Calculated properties

compound; symmetry; theory; V/N [A^3/atom]
Rh13Co12H7; R-3m; DFT (r2SCAN); 10.3